Calculated properties

Formula & Symmetry & Case & Method & Density of states within about 0.4 eV of the Fermi level [states/eV per atom] \\
\hline
Ca3Pt2Ga9 & C2/m & - & N12 & 0.338 \\
Sc$_2$In$_3$ & P4/m & neutral In vacancy (next to 4 In and 8 Sc), supercell size: 30 atoms & WC & 0.776 \\